DFT results

β-Si3N4(0001) with 6.0 NH2 and 6.0 NH per nm², surface N atom (bonded to 2 Si, and to Hf of the adsorbate; 1.5 Å below the adsorbate-free surface's top heavy atom) beside the adsorbed product of the step Hf-N-H* + Si2Cl6 → Hf-N-Si(SiCl3)Cl2* + HCl (earlier: HfCl4 binds at N-H and loses Cl as HCl, then NH3 replaces the grafted group's Cl with NH2, releasing HCl (three times); SiCl3 = trichlorosilyl), coverage 0.67 per nm²; HSE06 ΔSCF on r²SCAN+rVV10 geometries (remark: its lab check passed, but had no case like this; the product may have lower forms); core-level N 1s binding energy (from the vacuum level of the adsorbate-free surface, calibrated to one measured line) 399.74 eV; core-level N 1s binding-energy shift (relative to the substrate's own line) -0.69 eV
clean α-Al2O3(0001), N atom (bonded to 2 C and Al, and to Al of the surface; one of 3 alike) of intact adsorbed Al(NMe2)3, at a coverage of 0.73/nm²; r²SCAN ΔSCF on r²SCAN+rVV10 geometries (remark: its lab check passed, but had no case like this; partly dissociated, with a bond stretched by over 18%); core-level N 1s binding energy (from the vacuum level of the adsorbate-free surface, calibrated to one measured line) 403.81 eV
clean GaN(10-10) slab, surface N atom (bonded to 3 Ga, and to Pt of the adsorbate; level with the adsorbate-free surface's top heavy atom) beside intact adsorbed Pt(MeCp)Me3, at a coverage of 1.01/nm²; PBEsol ΔSCF on r²SCAN+rVV10 geometries (remark: its lab check passed, but had no case like this; partly dissociated, with a bond stretched by over 18%; at best metastable, as a reacted form is lower); core-level N 1s binding energy (from the vacuum level of the adsorbate-free surface, calibrated to one measured line) 401.79 eV; core-level N 1s binding-energy shift (relative to the substrate's own line) -0.29 eV
hydroxylated (-111) surface of monoclinic ZrO2 with 4.5 bridging OH groups per nm², N atom (bonded to 2 H and N, and to Zr of the surface) of intact adsorbed N2H4, at a coverage of 0.75/nm²; r²SCAN ΔSCF on r²SCAN+rVV10 geometries (remark: its lab check passed, but had no case like this); core-level N 1s binding energy (from the vacuum level of the adsorbate-free surface, calibrated to one measured line) 405.50 eV